Computed values

Calculations on ZnBeTe2 (Pmn21) with r²SCAN+rVV10 yield a conduction-band effective mass along b of 0.25 m₀, an effective electron mass in the a direction of 0.56 m₀ and an electron effective mass along [001] of 2.5 m₀.

With r²SCAN, we obtain for cadmium chromate (CdCrO4) (C2/m) an effective electron mass at 13° to the [10−1] direction of 2.6 m₀, a conduction-band effective mass along b of 3.5 m₀ and an effective electron mass at 9° to the [101] direction of 8.0 m₀.

With r²SCAN, we obtain for Ca2ZnSnO5 (Cmc21) an effective electron mass in the a direction of 0.30 m₀, a conduction-band effective mass along b of 0.35 m₀ and an electron effective mass along [001] of 0.37 m₀.

Calculations on MnAu2F8 (P-1) with r²SCAN+U+rVV10 yield an effective electron mass at 5° to the [01−1] direction of 1.6 m₀ and an effective mass m_n* for electrons 3° away from the a axis of 5.4 m₀.

Calculations on CsTaN2 (I-42d) with r²SCAN yield an effective mass of conduction electrons within the a–b plane of 0.47 m₀ and an electron effective mass along [001] of 0.65 m₀.

Calculations on C10H20CuN2O4 (P1) with r²SCAN+rVV10 yield an effective electron mass at 15° to the b* axis of 15 m₀.

With r²SCAN+U, we obtain for Li3NiMn3O8 (P-1) an effective mass of electrons at an angle of 24° to the normal of the ab plane of 0.92 m₀, an effective mass m_n* for electrons 4° away from the a axis of 1.4 m₀ and an effective electron mass at 13° to the [1−11] direction of 1.6 m₀.

Calculations on Y3NiAlS7 (P63) with r²SCAN yield an effective mass of conduction electrons within the a–b plane of 7.9 m₀ and an electron effective mass along [001] of 5.6 m₀.